Computed values

PBEsol predicts that CaLaCoCu (space group C2, no. 5) has a density of states within about 0.4 eV of the Fermi level of 0.754 states/eV per atom. SOGGA11 gives 9R-BaRuO3 (space group R-3m) (+1.6% uniaxial strain along [0001], other dimensions held) a density of states within about 0.4 eV of the Fermi level of 0.594 states/eV per atom, an energy relative to the unstrained cell of 1.706 meV/atom and a uniaxial stress, positive in tension of 3.228 GPa. AM05+SOC predicts that AlCo₂Ni (space group P4/mmm, no. 123) has a density of states within about 0.4 eV of the Fermi level of 1.209 states/eV per atom, a largest spin moment on one atom of 1.291 μB and a largest orbital moment on one atom, in size of 0.074 μB. r2SCAN+SOC predicts that ZrAgAl (space group Amm2, no. 38) has a density of states within about 0.4 eV of the Fermi level of 0.607 states/eV per atom.